DFT results

With PBEsol, we obtain for Mg substituting for In (site 2 of 5) in In5GaP4Sb2 [Cm] (1 in 15) a ΔE_sub of -0.17 eV. With r2SCAN, we obtain for the Cd_Au defect in Au1 Ru2 Y3 [No. 123] (site fraction 1/4) a ΔE_sub of 1.13 eV. Calculations on Hf substituting for Ta in TaVPd6 [P4/mmm] (1 in 4) with PET-OMat-S (machine-learned potential) yield a ΔE_sub of -1.69 eV. Calculations on the Ge_P defect in Al2 As5 Ga4 P1 [No. 146] (site fraction 1/4) with MACE-MPA-0+D3(BJ) (machine-learned potential) yield a ΔE_sub of 1.36 eV. Calculations on Ru substituting for Ga in chalcopyrite CuGaSe2 [I-42d] (1 in 8) with PBEsol yield a ΔE_sub of 2.50 eV. With r2SCAN, we obtain for the Zn_Ag defect (site 2 of 2) in Ag3 Nb1 Se2 Te2 [No. 35] (site fraction 1/12) a ΔE_sub of 0.05 eV. With rVV10, we obtain for the Fe_Si defect in CdI2-type SiS2 [No. 164] (site fraction 1/9) a ΔE_sub of 0.46 eV. Calculations on the Si_In defect in C2 In1 Sn1 Y4 [No. 187] (site fraction 1/4) with LDA (remark: doubtful: it includes the strain energy of another functional's geometry) yield a ΔE_sub of 0.32 eV.